DFT results

Crystal; Symmetry; System; Method; Result
orthorhombic lanthanum rhodium carbide (La3RhC4); Immm; (103) face; r²SCAN+rVV10; E_vac − EF 2.44 eV
monoclinic K6Si2H5S4F; P21; -; HSE06; computed bandgap energy 4.42 eV
Co2PdTa4Se12; C2/m; -; r²SCAN+rVV10; net spin moment 0.00 μ_B/atom
Ru2TiSb; I4/mmm; -; r²SCAN-L; net spin moment 0.00 μ_B/atom
cubic Sc3AsS3; I4132; -; r2SCAN; heat of formation -2.01 eV/atom
orthorhombic HgGaS2Cl; Cmc21; (010) face; r²SCAN+rVV10; "depth of the valence band maximum below the vacuum level in semilocal DFT 7.17 eV; electron affinity χ from a semilocal functional 5.58 eV"
monoclinic cesium palladium selenide (CsPdSe); C2/m; -; r2SCAN; volume per atom 32.3 Å³ per atom
monoclinic lithium silver gallium fluoride (LiAg2GaF6); P21/c; -; G0W0 with the Bethe-Salpeter equation (from r²SCAN); "computed optical gap E_opt from G_0W_0 plus the Bethe-Salpeter equation 4.55 eV; G0W0-BSE energy of the first direct exciton 4.55 eV; computed excitonic binding energy entering the optical bandgap 1.16 eV"